Computed values

Q: What does RPA@r2SCAN give for NaAgCdPbO$_4$ [I-4]?
A: The energy of formation is -0.93 eV per atom.

Task: estimate the evGW@r2SCAN result for MgCd2Zn3Te6 [P3m1].
Answer: calculated band gap 2.23 eV